Compound; Symmetry; Case; Theory; Mean nearest-neighbour distance [Å]; Film thickness measured between the outermost atomic centers [Å]; Shortest interatomic distance [Å]
monoclinic NbCrTe₅; No. 11; (010) facet, d_slab = 7.6 Å; GGA-PBEsol; 2.670; 7.057; 2.556